Ta6NaC6 (I4/mmm, #139) by r²SCAN -> mean atomic volume 12 Å³/atom
In2PtPd (Cmcm, #63) by r²SCAN -> mean atomic volume 18 Å³/atom